DFT results

HSE06@PBE predicts that a neutral sulfur-on-indium antisite in trigonal InGa$_3$Se$_2$S$_2$ (P3m1) (32-atom simulation cell) has a theoretical HOMO-LUMO energy gap ΔE$_{HL}$ of 0.925 eV, a net spin magnetic moment per cell of 1 μ_B and a maximum site-projected spin moment of 0.294 μ_B.
HSE06@PBE gives a neutral selenium-on-tellurium antisite (site 2 of 2) in trigonal In$_5$GaTe$_2$Se$_4$ (P3m1) (36-atom simulation cell) a theoretical HOMO-LUMO energy gap ΔE$_{HL}$ of 0.191 eV.